Task: estimate the evGW@r²SCAN result for ordered ZnS0.25Se0.75 in P3m1 (-1.5% biaxial strain parallel to (0001), zero out-of-plane strain).
Answer: theoretical E_gap 3.2 eV